DFT results

fergusonite LuNbO4 in C2/c, Au substituting for Nb, 1 in 4 by rev-vdW-DF2 (remark: doubtful: it includes the strain energy of another functional's geometry) → substitution energy 11.63 eV
Al4 Ni1 Rh2 Ru1 in Amm2, Co_Ni defect, 1 in 4 by PET-OMat-S (machine-learned potential) → substitution energy 0.08 eV
Mg3 Mn1 N3 in Cmcm, C_N defect (6-fold site), 1 in 12 by PBEsol → substitution energy 2.63 eV
Cu2FeSnS4 in I-42m, Cd substituting for Cu, 1 in 8 by PBEsol (remark: not the ground state) → substitution energy 0.05 eV
Pb4 S3 Se2 Sn1 in Imm2, Ge_Pb defect (site 4 of 4), 1 in 12 by LDA → substitution energy 0.75 eV
Cd3PI3 in Pm, As substituting for P, 1 in 4 by PBEsol → substitution energy 0.04 eV
Cu2HgSnS2Te2 in Fmm2, Ag substituting for Hg, 1 in 4 by r2SCAN-L (remark: doubtful: it includes the strain energy of another functional's geometry) → substitution energy -0.11 eV
Hf4 N8 Zr3 in C2/m, Mo_Zr defect (site 2 of 2), 1 in 6 by PET-MAD-S 1.6 (machine-learned potential) → substitution energy 3.04 eV
Ag4 Rb2 S3 in C2/m, Sb_S defect (site 3 of 3), 1 in 12 by HSE06 (remark: doubtful: it includes the strain energy of another functional's geometry) → substitution energy 1.96 eV
Nb14MoIn in P4/mmm, Ta substituting for Nb (site 2 of 5), 1 in 28 by r2SCAN → substitution energy 0.04 eV
CoSb2-type IrN2, Sr_Ir defect, 1 in 12 by SevenNet-0 (machine-learned potential) → substitution energy -2.87 eV
Rh1 Si3 Y3 in P-1, Bi_Si defect (next to 1 Rh, 1 Si and 7 Y), 1 in 12 by r2SCAN+SOC (remark: doubtful: it includes the strain energy of another functional's geometry) → substitution energy 0.69 eV